First-principles data

Task: estimate the r²SCAN+rVV10 result for antipolar orthorhombic Pbca ZrO2 (polar-phase (101) in-plane lattice, ε∥ = -2%, this phase in its lowest-energy epitaxial orientation).
Answer: effective coordination of Zr atoms 6.8, mean bond length of zirconium atoms 2.137 angstrom, effective coordination of O atoms 3.4 and mean bond length of oxygen atoms 2.135 angstrom